At the r2SCAN level, a neutral Cu-on-Sn antisite in intermetallic Ag2CuSn (P4/mmm) (32-atom cell) shows a density of states within about 0.4 eV of the Fermi level of 0.274 states/eV per atom.
According to r2SCAN, a neutral Zn-on-V antisite in VMn2Zn (P4/mmm) (32-atom cell) (remark: doubtful) has a density of states within about 0.4 eV of the Fermi level of 0.466 states/eV per atom, a spin polarisation near the Fermi level of -4.70 %, a net spin moment of the cell of 37.65 μB and a largest spin moment on one atom of 3.555 μB.
At the HSE06 level, CaSn2Sb (calcium tin antimonide) (P4/mmm) shows a density of states within about 0.4 eV of the Fermi level of 0.444 states/eV per atom.
At the r2SCAN+rVV10 level, BiSb2GaTe6 (Cm) (remark: doubtful: the average over energy may be far from the value at the Fermi level itself, and can even change the other way) shows a density of states within about 0.4 eV of the Fermi level of 0.256 states/eV per atom.
According to LDA, the neutral Ge vacancy (site 1 of 5) in SnGe11 (tin germanide) (C222) (24-atom cell) has a density of states within about 0.4 eV of the Fermi level of 0.207 states/eV per atom.
According to optB88-vdW, Cu incorporated on the Au sublattice (site 2 of 2) in intermetallic Sr5Au2Ag (Fmmm) (1 in 8) has a density of states within about 0.4 eV of the Fermi level of 0.618 states/eV per atom.
At the HSEsol level, Bi substituting for Si (14-fold site) in Ti2NbSi6 (C222) (1 in 24) shows a density of states within about 0.4 eV of the Fermi level of 0.234 states/eV per atom.
According to HSE06, Mo incorporated on the Ta sublattice (site 2 of 2) in Ta3Ti2VC6 (tantalum titanium vanadium carbide) (P-1) (1 in 6) has a density of states within about 0.4 eV of the Fermi level of 0.266 states/eV per atom.
At the r2SCAN level, a neutral Sc vacancy (next to 8 Pd and 6 Sc) in Sc4IrPd3 (P4/mmm) (32-atom cell) shows a density of states within about 0.4 eV of the Fermi level of 0.566 states/eV per atom.
At the r2SCAN+rVV10 level, intermetallic FePt3Cu4 (P-1) shows a density of states within about 0.4 eV of the Fermi level of 0.498 states/eV per atom, a spin polarisation near the Fermi level of -35.90 % and a largest spin moment on one atom of 3.241 μB.
According to MGGAC, Au incorporated on the Pd sublattice (next to 3 Ge and 9 Pd) in Pd25Ge9 (palladium germanide) (P-3) (1 in 25) has a density of states within about 0.4 eV of the Fermi level of 0.402 states/eV per atom.
According to r2SCAN+rVV10, TiNi2Ga (P4/mmm) has a density of states within about 0.4 eV of the Fermi level of 0.717 states/eV per atom.
According to r2SCAN, 1T-niobium diselenide has a density of states within about 0.4 eV of the Fermi level of 0.527 states/eV per atom.
According to r2SCAN+D3(BJ), Sr5Ir3O12 (strontium iridium oxide) (P-62m) has a density of states within about 0.4 eV of the Fermi level of 0.510 states/eV per atom.
At the PBEsol level, W substituting for Pt in NiAs-type PtSn (P63/mmc) (1 in 16) shows a density of states within about 0.4 eV of the Fermi level of 0.413 states/eV per atom.
According to r2SCAN+rVV10, TaMo2Se2Te4 (P3m1) has a density of states within about 0.4 eV of the Fermi level of 0.457 states/eV per atom.